Simulation summary

| Formula | Space group | System | Functional | Remark | Result |
|---|---|---|---|---|---|
| MgIr2O4 | Fd-3m | +3% biaxial strain in the (001) plane, other dimensions held | GGA-PBEsol | doubtful | directionally averaged hole effective mass (harmonic mean) 4.180 m_0 |
| LaAl2Ge2 | P-3m1 | -0.75% biaxial strain in the (0001) plane | PBE+SOC | - | density of states within about 0.2 eV of the Fermi energy 0.374 states/eV per atom |
| GaB5N3P3 | P3m1 | at 4.5 GPa | rev-vdW-DF2 | - | volume per atom 9.5 A^3/atom |
| NbMoTe4 | - | isolated sheet, +1% biaxial strain in its plane | GGA-PBEsol | doubtful | density of states within about 0.2 eV of the Fermi energy 0.404 states/eV per atom |
| MgH2SO5 | C2/c | - | SevenNet-l3i5 (machine-learned potential) | - | lowest optical phonon frequency at Γ (imaginary shown as negative) 74.15 1/cm |
| Pt4SiGe3 | R3 | - | GGA-PBE | - | formation energy from the elements -0.37 eV per atom |
| Fe4PtNi3 | P4/mmm | - | GGA-PBEsol | - | total magnetic moment per atom 1.59 μB/atom |
| CsBi | P2_1/c | - | r²SCAN | - | calculated smallest direct gap 0.493 eV |